First-principles data

| Compound | Symmetry | System | Method | Remark | Volume per atom [Å³/atom] |
|---|---|---|---|---|---|
| GeZrTi2O8 | #89 | - | r²SCAN | - | 9.9 |
| ZrS3 | P21/m | -0.75% uniaxial strain along [001] | GFN1-xTB (tight binding) | doubtful: it relaxed to a cell whose proportions differ from the given one's by over 8% | 18.9 |
| MgCN2 (magnesium cyanamide) | #166 | -1% uniaxial strain along [0001] | TM | - | 10.7 |
| Cs2TiClBr5 | #107 | - | TPSSh | - | 37.3 |